HSE06 (relaxed in HSE06) predicts that oxygen vacancy in 3:1:2 amorphous In-W-Zn oxide (In:W:Zn cation ratio) (20 sites able to capture electrons sampled, EF − E_CBM = 0) (remark: a learned potential made the glass; not checked against measurements; single trapped electrons weren't searched, and may be lower in hybrids) has a site fraction with stable q = 0 of 75 % and a site fraction with stable q = +2 of 25 %.